Calculations on monoclinic Cd2 Hg1 Se1 Te2 (space group Cm) with PET-MAD-S 1.6 (machine-learned potential) yield a volume per atom of 33 Å³ per atom.
With HSEsol, we obtain for tetragonal Cr1 Ta4 W1 (space group P4/mmm) a volume per atom of 16 Å³ per atom.